compound  space group  system  functional  remark  result
PtAu₃  C2/m  neutral gold vacancy (V_Au) (site 2 of 3), supercell size: 32 atoms  HSE06  -  density of states within about 0.4 eV of the Fermi energy 0.199 states/eV per atom
VMn₂Ga  Fm-3m  (110) face, 6.1-Å-thick slab  PBEsol  doubtful  density of states within about 0.2 eV of the Fermi energy 0.905 states/eV per atom; spin polarization around the Fermi energy -25.53 %; largest on-site spin moment 2.453 μ_B